- beta-Al2TiO5 (Cmcm), Sn substituting for Ti, 1 in 6: HSE unit cell dimension a 3.593 angstrom, unit-cell parameter b 9.375 angstrom, c-axis length 9.725 angstrom, ⟨dNN⟩ (dopant site, 6-fold coordination) 2.038 angstrom, volume change per atom 1.355 %
- Bi2Te3-type In₂Te₃, Al_In defect, substituted fraction x = 1/14: rVV10 unit cell dimension a 4.367 angstrom, c-axis length 29.01 angstrom, ⟨dNN⟩ (dopant site, 6-fold coordination) 2.909 angstrom, volume change per atom -0.808 %